* BMg$_{2}$ in P$\bar{3}$m1: DFT (PBEsol) density 2.09 g/cm³, energy above competing phases 18 meV/atom, states at Fermi level 0.30 per eV per atom
* Cu$_{3}$SiTe$_{4}$ in I$\bar{4}$2m: DFT (r2SCAN) density 5.91 g/cm³, energy above competing phases -9 meV/atom, cohesive energy 3.31 eV/atom, states at Fermi level 0.49 per eV per atom
* ScSe$_{3}$Y in Pnma: DFT (r2SCAN) density 5.07 g/cm³, energy above competing phases 22 meV/atom, cohesive energy 5.21 eV/atom
* SbSn$_{5}$Te$_{4}$ in R$\bar{3}$m: r2SCAN+rVV10 density 6.58 g/cm³, energy above competing phases 15 meV/atom, cohesive energy 3.20 eV/atom, states at Fermi level 0.36 per eV per atom
* In$_{6}$O$_{12}$W in R$\bar{3}$: r2SCAN+rVV10 density 7.62 g/cm³, energy above competing phases 4 meV/atom, cohesive energy 5.05 eV/atom
* BaSe$_{3}$Ta in P6$_{3}$/mmc: DFT (r2SCAN) density 6.91 g/cm³, energy above competing phases 4 meV/atom, cohesive energy 5.04 eV/atom, states at Fermi level 0.26 per eV per atom
* B2 MnNi in Pm-3m: DFT (r2SCAN) density 7.58 g/cm³, energy above competing phases -66 meV/atom, cohesive energy 4.22 eV/atom, states at Fermi level 0.50 per eV per atom
* InLi$_{4}$O$_{6}$Sb in C2: DFT (r2SCAN) density 4.98 g/cm³, energy above competing phases -6 meV/atom, cohesive energy 4.34 eV/atom
* MoNa$_{3}$O$_{4}$ in Pmn2$_{1}$: r2SCAN+U+rVV10 density 3.39 g/cm³, energy above competing phases 72 meV/atom
* KZnScTe3 in Cmcm: DFT (r2SCAN) density 4.68 g/cm³, energy above competing phases 8 meV/atom, cohesive energy 3.37 eV/atom
* Hf$_{3}$ScSi$_{4}$ in Pm: DFT (r2SCAN) density 8.40 g/cm³, energy above competing phases 13 meV/atom, cohesive energy 6.07 eV/atom, states at Fermi level 0.41 per eV per atom
* ScNiGe in Pnma: DFT (r2SCAN) density 6.34 g/cm³, energy above competing phases -59 meV/atom, cohesive energy 5.03 eV/atom, states at Fermi level 0.43 per eV per atom
* ScInTe3 in R3m: DFT (r2SCAN) density 5.29 g/cm³, energy above competing phases 11 meV/atom, cohesive energy 3.59 eV/atom
* CdPd$_{5}$Sb in P4/mmm: DFT (r2SCAN) density 10.52 g/cm³, energy above competing phases 1 meV/atom, cohesive energy 3.84 eV/atom, states at Fermi level 0.28 per eV per atom
* Cd$_{2}$OSe in I$\bar{4}$2d: DFT (r2SCAN) density 6.16 g/cm³, energy above competing phases 84 meV/atom, cohesive energy 2.80 eV/atom
* Ag$_{2}$Ba$_{3}$ in R$\bar{3}$: r2SCAN+rVV10 density 5.24 g/cm³, energy above competing phases 5 meV/atom, cohesive energy 2.79 eV/atom, states at Fermi level 0.97 per eV per atom